With PBEsol, we obtain for polar orthorhombic (Pca21) ZrO2 with Mg on 6.25% of the cation sites and Ta on 12.5% of the cation sites (no applied stress, one SQS realization with cell contents Zr26Ta4Mg2O64) (remark: not checked against measurements) a bulk modulus (Voigt–Reuss–Hill average) of 193 GPa and a Hill shear modulus, GH of 98 GPa.
Calculations on the band of the Si-O stretch of O bonded to Hf and Si (mixed with the antisymmetric Hf-O stretch of O bonded to Hf and Si; the lower in wavenumber of 2 such; one mode per cell) at the reacting site after the step Hf-O-H* + SiCl4 → Hf-O-SiCl3* + HCl (earlier: HfCl4 binds at O-H and loses Cl as HCl, then H2O replaces the grafted group's Cl with OH, releasing HCl (three times)) on OH-terminated α-cristobalite SiO2(101) with 4.9 single Si-OH groups per nm² (computational cell 1.6 nm² in area) with PBEsol (remark: not checked against measurements; another conformer than in r2SCAN+rVV10; a dipole slope is far from the other methods'; the product may have lower forms) yield an absolute IR intensity A per cell (E-field perpendicular to the surface) of 640 km/mol.
With rev-vdW-DF2, we obtain for SiH2I on Ru/Si-terminated RuSi(110) (CsCl type) with 12.3 F/nm² precoverage (slab area 0.97 × 10⁻¹⁴ cm² per cell) (remark: the surface itself rearranges; the layer rearranges into a lower form than its reference; an adsorbed state may be short-lived; the layer has a lower arrangement that the search missed; may include a further rebuilding of the surface) a minimum bond length from adsorbed-species silicon to surface ruthenium of 2.33 Å, a nearest-neighbor distance from adsorbate Si to surface Si of 2.60 Å, a minimum bond length from adsorbed-species hydrogen to surface ruthenium of 1.64 Å, a minimum bond length from adsorbed-species iodine to surface ruthenium of 2.92 Å, a minimum bond length from adsorbed-species iodine to surface silicon of 2.95 Å and a d_max(Si-H) within the adsorbate of 1.90 Å.
Calculations on the reaction Rh(cod)(Cp)* + O* → Rh(Cp)* + cyclo[CH(O)CH2CH2CHCHCH2CH2CH]* on Rh(100) (cod: 1,5-cyclooctadiene) with harmonic transition-state theory on optB88-vdW//rev-vdW-DF2 (remark: the same calculation in rev-vdW-DF2 missed its lab check on barriers; the path may rise further; the barrier may be too low, as DFT didn't follow the whole path; only an estimate, as no saddle converged) yield a 200 °C forward rate constant per site at unit coverages, log10(k/s⁻¹) of -7.4, a 300 °C forward rate constant per site at unit coverages, log10(k/s⁻¹) of -3.7, a 400 °C forward rate constant per site at unit coverages, log10(k/s⁻¹) of -1.1 and a log10 of the reverse rate constant in s⁻¹ at 300 °C, per site at unit coverages of -14.3.
With r2SCAN, we obtain for hexagonal Hf (No. 194) (under (0001)[2-1-10] shear, all other stress components relaxed) a minimum phonon frequency over q-points commensurate with a small supercell at a shear strain of 17.5% (excluding acoustic modes at Γ, imaginary given as negative) of 0.91 THz.
Calculations on the reaction Br(g) → Br(surface) on Br-covered Ag(111) at a coverage of 10.4 Br atoms/nm², starting from the clean surface (periodic surface cell, 0.86 nm² in area) with RPBE//r2SCAN+rVV10 (remark: r2SCAN+rVV10 missed its lab check; a rebuilt layer, which a real surface needn't reach) yield a coverage-averaged reaction energy, 0 → this coverage of -1.92 eV.
With r2SCAN, we obtain for tungsten at the hafnium position (WHf) in o-HfO2 (No. 29) (spin-polarized, total moment 1 μB at charge state +1 and 2 μB at charge state 0) (remark: this method missed its lab check) an ε(0/+1) − Ev of 2.74 eV and an Ec − ε(0/+1) of 2.20 eV.
With HSE06 ΔSCF on r2SCAN geometries, we obtain for a Ga atom (with a share of the trapped electrons; neighbours O at 1.87, 1.92 and 1.95 Å; nearest metal Ga at 2.49 Å; 3.81 Å from the defect) at interstitial H (charge -1; as a hydroxyl; nearest metals Ga at 2.4 Å, In at 2.6 Å, Ga at 2.7 Å, Ga at 2.8 Å and Ga at 3.1 Å) in amorphous InGaO_x (In/Ga = 1/2) (remark: not checked against measurements; a learned potential made the glass; metals trap two of the electrons, and in HSE06 such forms are almost never as stable as charge +1; includes a lasting rearrangement of the glass; without the cell's charged background, about 0.2 eV higher per unit of positive charge) a Ga 2p chemical shift in binding energy, referenced to the average of all Ga sites in the defect-free film of -0.49 eV.
Calculations on O vacancy with 2 added H atoms near the amorphous HfO2/amorphous SiO2 interface (2.7 Å into the a-HfO2 from interface 1) with r2SCAN (remark: one site in one model; shallow levels aren't counted; the passivant doesn't stay bonded at the defect) yield a stable charge state at the VBM of amorphous HfO2 of 4 e and a defect charge state with the Fermi level at the conduction band edge of amorphous HfO2 of -2 e.
Calculations on the complex formed by tin at a substitutional site and phosphorus at a substitutional site (SnGe–PGe) in diamond-cubic Ge (No. 227) (at the measured lattice, charge +1, C3v symmetry, local vibrational mode: the 2nd highest of 2) with RPBE yield an ω_harm (64-site cell, 1 k-point) of 341 cm^-1.
With ωB97X-D3(BJ), we obtain for gaseous CoCp(CO)(NCMe)⁺ (doublet, cation of: (acetonitrile)(carbonyl)(cyclopentadienyl)cobalt) a Hirshfeld charge on Co of 0.20 e, a Hirshfeld charge of the cyclopentadienyl ligand of 0.31 e, a q_Hirshfeld(CO) of 0.16 e, a Hirshfeld group charge of the NCMe ligand of 0.32 e, a Hirshfeld spin population on the Co atom of 0.97 and a Hirshfeld ρ_spin(Cp) of 0.01.
With r2SCAN on r2SCAN+rVV10 geometries, we obtain for an O atom (bonded to N of the surface) of reacted O3 (split into O (on N) and O2 (on Si)) on a-Si3N4 terminated by F (4.3 nm⁻²) and NH (4.3 nm⁻²) (coverage = 0.86/nm2) (remark: one small patch, and a learned potential made the glass; the surface is metastable, as it has a lower form; other products may be lower) a ground-state Bader charge of O of -0.35 e.
Calculations on the (111)/(010) interphase boundary between fcc iridium and FeB-structure TiSi (stack given from the bottom upwards, 15:3 matched surface cells, coherency strain up to 1.3%, azimuthal misorientation 8° between successive crystals' close-packed rows) with PBEsol with spin–orbit coupling + Landauer transport (remark: the same calculation in r2SCAN missed its lab check on sharp joins of pure metals; an idealized interface) yield a resistance-area product of 4.39 fΩ m², a mean electron reflectivity seen from the lower Ir of 91.7 %, a mean reflection probability, electrons incident from upper TiSi of 40.8 % and a Landauer conductance divided by cross-sectional area of 0.1509 ×10¹⁵ S/m².
Calculations on scandium at the silicon position (ScSi) in 3C-SiC (No. 216) (3C polytype, charge 0, spin 1/2, about C3v symmetry, nucleus: Si with 4 C at 1.84 to 1.90 Å, 3.86 Å from the atom with the most spin, mean of 6 alike) with DD-PBE0 on HSE06 geometries yield a Voronoi spin population of the atom of 0.000 electrons.
Calculations on an isolated pair of neutral Tc and Re atoms (lowest electronic state found, head-on collision, by centre-of-mass energy) with scalar-relativistic PBE0 (remark: not checked against measurements) yield a distance of closest approach at 300 eV of 0.942 Å, a distance of closest approach at 1000 eV of 0.717 Å and a distance of closest approach at 3000 eV of 0.528 Å.
With HSE06, we obtain for an Al vacancy near the interface of pseudomorphic Al0.25Ga0.75N on GaN(0001) (interface 1 (Ga-polar (0001) GaN vs Al0.25Ga0.75N), 1.6 Å into Al0.25Ga0.75N, 4 N nearest neighbours) (remark: one site in one model; the defect moves or rebonds away from this site) an integrated spin density in charge state +4 of 1 Bohr magnetons, a d(N–N), shortest across the vacancy in the +4 charge state of 1.26 Å and a max. Hirshfeld spin per atom (N, q = +4) of 0.76 Bohr magnetons.